DFT results

compound, symmetry, theory, mean Bader basin volume V_Bader of Sr [Å3], mean Bader basin volume V_Bader of Au [Å3], mean Bader basin volume V_Bader of Zn [Å3], mean Bader basin volume V_Bader of Ge [Å3]
tetragonal strontium gold zinc germanide (SrAuZn2Ge), I4mm, DFT-r2SCAN, 18.7, 27.7, 16.1, 23.8